crystal; symmetry; theory; elastic shear modulus [GPa]; elastic modulus (E) [GPa]
hexagonal Fe3GaAl2; P6_3/mmc; r2SCAN; 63; 161